1. La4Cs4SeS3Te4 [R3m]: hybrid DFT (HSE06) ΔE_mix vs. R3m LaCsSeTe and R3m LaCsSTe 1.095 meV atom⁻¹
2. rhombohedral La4Cs4Se3STe4 [R3m, no. 160]: hybrid DFT (HSE06) ΔE_mix vs. R3m LaCsSeTe and R3m LaCsSTe 0.893 meV atom⁻¹